C14 YOs₂ (P6₃/mmc) / r2SCAN (remark: not checked against measurements; the lattice has imaginary phonons at 295 K in one or more functionals) / Y s-state weight in the summed PDOS at EF 2 % / percentage Y d character of the projected density of states at the Fermi level 14 % / Os s-state weight in the summed PDOS at EF 2 % / Os p contribution to the projected density of states at the Fermi level 3 % / percentage Os d character of the projected density of states at the Fermi level 80 %
YCoGe2 (Cmcm) / r2SCAN (remark: not checked against measurements) / Ge s-state weight in the summed PDOS at EF 3 % / Ge p contribution to the projected density of states at the Fermi level 23 % / percentage Ge d character of the projected density of states at the Fermi level 1 %